First-principles data

Compound & System & Theory & Remark & Result \\
\hline
clean Al(111) & surface Al atom (bonded to 7 Al, and to O of the adsorbate; 0.3 Å above the adsorbate-free surface's top heavy atom) beside intact adsorbed acetylacetone (enol), coverage = 0.91/nm2 & PBEsol ΔSCF on r2SCAN+rVV10 geometries & its lab check passed, but had no case like this & aluminum 2p3/2 electron binding energy below the Fermi level after calibration against a single experimental peak 73.13 eV; Al 2p3/2 BE shift from the substrate signal 0.48 eV \\
clean (0001) face of Al2O3 in the alpha phase & surface Al atom (bonded to 3 O, and to O of the adsorbate; 0.4 Å above the adsorbate-free surface's top heavy atom) beside reacted HCOOH (split into CHO2 (on Al) and H (on O)), coverage = 0.73/nm2 & r2SCAN ΔSCF on r2SCAN+rVV10 geometries & its calibration, in a metal, may not carry over; other products may be lower & binding energy Eb of the aluminum 2p3/2 level with respect to the vacuum level of the surface without adsorbates (calibrated to one measured line) 78.09 eV \\
clean RuAl(110) slab & surface Al atom (bonded to 6 Ru and 3 Al, and to Ti of the adsorbate; 0.1 Å below the adsorbate-free surface's top heavy atom; one of 2 alike) beside reacted TiBr4 (split into Br3Ti (on Al and Ru) and Br (on Ru)), coverage = 1.00/nm2 & PBEsol ΔSCF on r2SCAN+rVV10 geometries & its lab check passed, but had no case like this; its calibration, in a metal, may not carry over; other products may be lower & aluminum 2p3/2 electron binding energy below the Fermi level after calibration against a single experimental peak 71.96 eV \\
(0001) face of beta-Si3N4 bearing 6.0 NH2 and 6.0 NH species per square nanometre & Al atom (bonded to C and 2 Cl, and to N of the surface) of intact adsorbed AlMeCl2, coverage = 0.67/nm2 & PBEsol ΔSCF on r2SCAN+rVV10 geometries & its lab check passed, but had no case like this; its calibration, in a metal, may not carry over & binding energy Eb of the aluminum 2p3/2 level with respect to the vacuum level of the surface without adsorbates (calibrated to one measured line) 77.82 eV \\
clean AlN(10-10) slab & surface Al atom (bonded to H and 3 N; 0.1 Å above the adsorbate-free surface's top heavy atom) beside reacted H2 (split into H (on N) and H (on Al)), coverage = 1.08/nm2 & HSE06 ΔSCF on r2SCAN+rVV10 geometries & its lab check passed, but had no case like this; its calibration, in a metal, may not carry over; other products may be lower & binding energy Eb of the aluminum 2p3/2 level with respect to the vacuum level of the surface without adsorbates (calibrated to one measured line) 77.12 eV \\
bare NiAl(110) & surface Al atom (bonded to 6 Ni and 4 Al, and to O of the adsorbate; level with the adsorbate-free surface's top heavy atom; one of 2 alike) beside reacted H2O2 (split into 2 × OH (on Al and Ni)), coverage 1.08 per nm² & r2SCAN ΔSCF on r2SCAN+rVV10 geometries & its lab check passed, but had no case like this; its calibration, in a metal, may not carry over; other products may be lower & aluminum 2p3/2 electron binding energy below the Fermi level after calibration against a single experimental peak 72.92 eV \\
amorphous HfO2 with 6.7 OH groups/nm² & Al atom (in C4H10Al; bonded to 2 C, and to 2 O of the surface) of the adsorbed product of the step O-H* + AlEt3 → O-AlEt2* + C2H6, coverage = 0.84/nm2 & r2SCAN ΔSCF on r2SCAN+rVV10 geometries & its lab check passed, but had no case like this; one small patch, and a learned potential made the glass; its calibration, in a metal, may not carry over; the product may have lower forms & binding energy Eb of the aluminum 2p3/2 level with respect to the vacuum level of the surface without adsorbates (calibrated to one measured line) 77.03 eV \\
low-cristobalite SiO2(101) with surface fluorine at an areal density of 4.9 nm⁻² & Al atom (bonded to 3 Cl, and to F of the surface) of intact adsorbed AlCl3, coverage = 0.61/nm2 & r2SCAN ΔSCF on r2SCAN+rVV10 geometries & its lab check passed, but had no case like this; its calibration, in a metal, may not carry over & binding energy Eb of the aluminum 2p3/2 level with respect to the vacuum level of the surface without adsorbates (calibrated to one measured line) 81.56 eV \\
bare C54-TiSi2(001) & Al atom (bonded to O and 2 C, and to Si and 2 Ti of the surface) of intact adsorbed AlMe2(OiPr), coverage 0.64 per nm² & PBEsol ΔSCF on r2SCAN+rVV10 geometries & its lab check passed, but had no case like this; the thin slab distorts; the surface is metastable, as it has a lower form; its calibration, in a metal, may not carry over; a bond of the surface opens & aluminum 2p3/2 electron binding energy below the Fermi level after calibration against a single experimental peak 73.62 eV \\
clean Rh(111) & Al atom (bonded to 3 C, and to 3 Rh of the surface) of intact adsorbed AlMe3, coverage = 1.01/nm2 & RPBE ΔSCF on r2SCAN+rVV10 geometries & its lab check passed, but had no case like this; its calibration, in a metal, may not carry over & aluminum 2p3/2 electron binding energy below the Fermi level after calibration against a single experimental peak 72.78 eV \\
clean Si-Co-Si trilayer-terminated CoSi2(111) & Al atom (in CH3AlCl; bonded to C and Cl, and to Co and 2 Si of the surface) of reacted AlMe2Cl (split into CH3AlCl (on Co and Si) and CH3 (on Si)), coverage = 0.91/nm2 & PBEsol ΔSCF on r2SCAN+rVV10 geometries & its lab check passed, but had no case like this; its calibration, in a metal, may not carry over; other products may be lower & aluminum 2p3/2 electron binding energy below the Fermi level after calibration against a single experimental peak 73.17 eV \\
Mo(110), with half a layer of O in threefold hollows (2×1) & Al atom (bonded to 3 C, and to O of the surface) of intact adsorbed AlEt3, coverage 0.89 per nm² & r2SCAN ΔSCF on r2SCAN+rVV10 geometries & its lab check passed, but had no case like this; its calibration, in a metal, may not carry over; at best metastable, as a reacted form is lower & aluminum 2p3/2 electron binding energy below the Fermi level after calibration against a single experimental peak 72.54 eV \\